Computed values

Pd$_2$BaGeAs in I4/mmm was studied in PBEsol (remark: without LO-TO splitting), where its ω$_{max}$(Γ) equals 204 cm⁻¹. Within PBEsol, Mg$_3$Ge$_2$ in P4$_3$2$_1$2 (remark: without LO-TO splitting) is found to have an ω$_{max}$(Γ) of 282 cm⁻¹.